Computed values

MnPt3Zn2 in No. 123 was studied in r2SCAN meta-GGA, where its shear modulus equals 73.7 GPa, its Young's modulus equals 196 GPa, its Poisson ratio equals 0.33, its density equals 14.9 g/cm³, its hydrostatic bulk modulus equals 191 GPa and its universal anisotropy index equals 0.83.
SrCrF6 in R-3 was studied in r2SCAN+U, where its shear modulus equals 8.4 GPa, its Young's modulus equals 20.9 GPa, its Poisson ratio equals 0.24, its density equals 3.53 g/cm³, its hydrostatic bulk modulus equals 12.3 GPa and its universal anisotropy index equals 45.
Ag3Zn3Al in No. 176 was studied in r2SCAN meta-GGA, where its shear modulus equals 35.7 GPa, its Young's modulus equals 96.3 GPa, its Poisson ratio equals 0.35, its density equals 8.36 g/cm³, its hydrostatic bulk modulus equals 105 GPa and its universal anisotropy index equals 0.05.
Within r2SCAN+U, Sr2HfMoO6 in No. 14 is found to have a shear modulus of 83.2 GPa, a Young's modulus of 215 GPa, a Poisson ratio of 0.29, a density of 6.82 g/cm³, a hydrostatic bulk modulus of 171 GPa and a universal anisotropy index of 0.23.
Within r2SCAN meta-GGA, ThWO4(TeO3) in No. 14 is found to have a shear modulus of 44.3 GPa, a Young's modulus of 116 GPa, a Poisson ratio of 0.31, a density of 8.01 g/cm³, a hydrostatic bulk modulus of 99.8 GPa and a universal anisotropy index of 0.37.
double perovskite Ba2SmSbO6 was studied in r2SCAN meta-GGA, where its shear modulus equals 77.3 GPa, its Young's modulus equals 196 GPa, its Poisson ratio equals 0.27, its density equals 6.86 g/cm³, its hydrostatic bulk modulus equals 141 GPa and its universal anisotropy index equals 0.36. Experiment gives it a density of 6.901 g/cm³.
LiZrSe2 in No. 164 was studied in r2SCAN meta-GGA, where its shear modulus equals 38.3 GPa, its Young's modulus equals 93.5 GPa, its Poisson ratio equals 0.22, its density equals 5.26 g/cm³, its hydrostatic bulk modulus equals 55.5 GPa and its universal anisotropy index equals 0.25.
Sc4Pt3Ge in No. 166 was studied in r2SCAN meta-GGA, where its shear modulus equals 35.3 GPa, its Young's modulus equals 97.4 GPa, its Poisson ratio equals 0.38, its density equals 9.66 g/cm³, its hydrostatic bulk modulus equals 133 GPa and its universal anisotropy index equals 1.0.
Rh4Cu3Sb in I4/mmm was studied in r2SCAN meta-GGA, where its shear modulus equals 58.6 GPa, its Young's modulus equals 161 GPa, its Poisson ratio equals 0.37, its density equals 11 g/cm³, its hydrostatic bulk modulus equals 207 GPa and its universal anisotropy index equals 4.4.
Within r2SCAN meta-GGA, Hf2ZrIrAu2Al3 in No. 38 is found to have a shear modulus of 76.7 GPa, a Young's modulus of 198 GPa, a Poisson ratio of 0.29, a density of 11.5 g/cm³, a hydrostatic bulk modulus of 159 GPa and a universal anisotropy index of 0.35.
ScMg5Pd4 in P4/mmm was studied in r2SCAN meta-GGA, where its shear modulus equals 31.5 GPa, its Young's modulus equals 83.9 GPa, its Poisson ratio equals 0.33, its density equals 5.72 g/cm³, its hydrostatic bulk modulus equals 82.7 GPa and its universal anisotropy index equals 3.0.
Within r2SCAN meta-GGA, Ba3Sr4Ca5 in No. 2 is found to have a shear modulus of 5.5 GPa, a Young's modulus of 14.1 GPa, a Poisson ratio of 0.29, a density of 2.47 g/cm³, a hydrostatic bulk modulus of 11.0 GPa and a universal anisotropy index of 1.7.
ScTi2Rh3 in P4/mmm was studied in r2SCAN meta-GGA, where its shear modulus equals 53.3 GPa, its Young's modulus equals 144 GPa, its Poisson ratio equals 0.36, its density equals 8.07 g/cm³, its hydrostatic bulk modulus equals 167 GPa and its universal anisotropy index equals 0.18.
Ba8IrPdPt2 in No. 65 was studied in r2SCAN meta-GGA, where its shear modulus equals 11.2 GPa, its Young's modulus equals 29.3 GPa, its Poisson ratio equals 0.30, its density equals 5.73 g/cm³, its hydrostatic bulk modulus equals 24.8 GPa and its universal anisotropy index equals 0.18.
ZrTaC in No. 59 was studied in r2SCAN meta-GGA, where its shear modulus equals 90.6 GPa, its Young's modulus equals 232 GPa, its Poisson ratio equals 0.28, its density equals 10.1 g/cm³, its hydrostatic bulk modulus equals 167 GPa and its universal anisotropy index equals 0.91.
C16H20AuN4NaO4S6 in P-1 was studied in r2SCAN+rVV10, where its shear modulus equals 6.8 GPa, its Young's modulus equals 17.4 GPa, its Poisson ratio equals 0.29, its density equals 2.15 g/cm³, its hydrostatic bulk modulus equals 12.3 GPa and its universal anisotropy index equals 3.1.
Within r2SCAN meta-GGA, ordered Hf0.5Zr0.5Ru in No. 225 is found to have a shear modulus of 99.2 GPa, a Young's modulus of 256 GPa, a Poisson ratio of 0.29, a density of 11.5 g/cm³, a hydrostatic bulk modulus of 201 GPa and a universal anisotropy index of 0.42.
CsPuP2S7 in P21/c was studied in r2SCAN+rVV10, where its shear modulus equals 12.3 GPa, its Young's modulus equals 31.5 GPa, its Poisson ratio equals 0.28, its density equals 3.86 g/cm³, its hydrostatic bulk modulus equals 23.0 GPa and its universal anisotropy index equals 0.60.
Within r2SCAN meta-GGA, MoSi in No. 62 is found to have a shear modulus of 137 GPa, a Young's modulus of 343 GPa, a Poisson ratio of 0.25, a density of 7.36 g/cm³, a hydrostatic bulk modulus of 229 GPa and a universal anisotropy index of 0.20.
Zr6InBi2 in No. 189 was studied in r2SCAN meta-GGA, where its shear modulus equals 45.2 GPa, its Young's modulus equals 119 GPa, its Poisson ratio equals 0.31, its density equals 8.40 g/cm³, its hydrostatic bulk modulus equals 104 GPa and its universal anisotropy index equals 0.21.
La2Ni4AlSi3 in P-4m2 was studied in r2SCAN meta-GGA, where its shear modulus equals 53.6 GPa, its Young's modulus equals 141 GPa, its Poisson ratio equals 0.31, its density equals 6.33 g/cm³, its hydrostatic bulk modulus equals 125 GPa and its universal anisotropy index equals 0.75.
Sc5Hf3N8 in No. 166 was studied in r2SCAN meta-GGA, where its shear modulus equals 182 GPa, its Young's modulus equals 435 GPa, its Poisson ratio equals 0.19, its density equals 7.92 g/cm³, its hydrostatic bulk modulus equals 237 GPa and its universal anisotropy index equals 0.00.
antiperovskite Dy3AlC was studied in r2SCAN meta-GGA, where its shear modulus equals 68.7 GPa, its Young's modulus equals 162 GPa, its Poisson ratio equals 0.18, its density equals 7.56 g/cm³, its hydrostatic bulk modulus equals 84.0 GPa and its universal anisotropy index equals 0.04.
Within r2SCAN+rVV10, Ba2PCl in R-3m is found to have a shear modulus of 18.4 GPa, a Young's modulus of 46.4 GPa, a Poisson ratio of 0.26, a density of 4.07 g/cm³, a hydrostatic bulk modulus of 31.2 GPa and a universal anisotropy index of 0.77. Experimentally, Ba2PCl (R-3m) has a density of 4.01 g/cm³ (anti-α-NaFeO2 type).
Sc2PO in No. 166 was studied in r2SCAN meta-GGA, where its shear modulus equals 77.0 GPa, its Young's modulus equals 193 GPa, its Poisson ratio equals 0.25, its density equals 3.88 g/cm³, its hydrostatic bulk modulus equals 130 GPa and its universal anisotropy index equals 0.30.
CsTl3(SeO3)2 in No. 147 was studied in r2SCAN meta-GGA, where its shear modulus equals 6.5 GPa, its Young's modulus equals 18.1 GPa, its Poisson ratio equals 0.39, its density equals 6.42 g/cm³, its hydrostatic bulk modulus equals 25.9 GPa and its universal anisotropy index equals 1.1.
Within r2SCAN meta-GGA, V4AgGaC2 in P-6m2 is found to have a shear modulus of 97.3 GPa, a Young's modulus of 247 GPa, a Poisson ratio of 0.27, a density of 6.93 g/cm³, a hydrostatic bulk modulus of 176 GPa and a universal anisotropy index of 0.36.
Within r2SCAN+rVV10, Cs2KTbCl6 in Fm-3m is found to have a shear modulus of 9.4 GPa, a Young's modulus of 24.6 GPa, a Poisson ratio of 0.31, a density of 3.29 g/cm³, a hydrostatic bulk modulus of 21.1 GPa and a universal anisotropy index of 4.0.
SrRu2Ge2 in No. 139 was studied in r2SCAN meta-GGA, where its shear modulus equals 57.5 GPa, its Young's modulus equals 140 GPa, its Poisson ratio equals 0.22, its density equals 7.50 g/cm³, its hydrostatic bulk modulus equals 79.5 GPa and its universal anisotropy index equals 0.45.
ordered Hf0.5Zr0.5C in No. 123 was studied in r2SCAN meta-GGA, where its shear modulus equals 184 GPa, its Young's modulus equals 438 GPa, its Poisson ratio equals 0.19, its density equals 9.54 g/cm³, its hydrostatic bulk modulus equals 238 GPa and its universal anisotropy index equals 0.01.
PdSe2S2 in P-1 was studied in r2SCAN meta-GGA, where its shear modulus equals 21.1 GPa, its Young's modulus equals 54.0 GPa, its Poisson ratio equals 0.28, its density equals 5.16 g/cm³, its hydrostatic bulk modulus equals 40.1 GPa and its universal anisotropy index equals 1.4.
LaPt2Zn in R-3m was studied in r2SCAN meta-GGA, where its shear modulus equals 37.9 GPa, its Young's modulus equals 102 GPa, its Poisson ratio equals 0.34, its density equals 11.9 g/cm³, its hydrostatic bulk modulus equals 107 GPa and its universal anisotropy index equals 0.16.